Computed values

Calculations on Si: silicon with 2 B added and 1 Si removed, structure 51343b with PBEsol yield an energy relative to the initial configuration of -0.26 eV.